Computed values

Crystal & Space group & Method & Remark & Spin moment per Ni atom [μB] \\
\hline
PrNi5 & P6/mmm & MS2 & 4f moments left out & 0.52 \\